With r2SCAN, without spin-orbit coupling, over all directions, we obtain for Ca2CdS3 (Fdd2) an effective mass of electrons of 0.38 m_0. Calculations on the (010) facet of orthorhombic Ti5Cu intermetallic (Cmmm, #65) with r2SCAN (remark: on the TiCu side of (010), C next to Ti, H to Cu and Ti) yield a kinetic barrier to dissociation of surface-bound CH4 with the r2SCAN meta-GGA of 0.78 eV, a dissociative adsorption barrier of gas-phase CH4 (r2SCAN) of 0.599 eV, a r2SCAN dissociative adsorption energy of CH4 (adjacent fragments) of -0.33 eV and a DFT-r2SCAN transition-state energy for bond cleavage in CH4 of 0.60 eV. With r2SCAN, we obtain for hexagonal NaPt3Ga2 intermetallic (P6/mmm, #191) a magnetic moment of 0.0 μ_B/atom. With r2SCANh, we obtain for monoclinic Mg18Hg17GaS36 (magnesium mercury gallium sulfide) (C2, #5) a magnetic moment of 0.0 μ_B/atom.